r2SCAN+D3(BJ) gives TaNb3S8 in C2/m (remark: without LO-TO splitting) a highest zone-center phonon of 397 cm-1.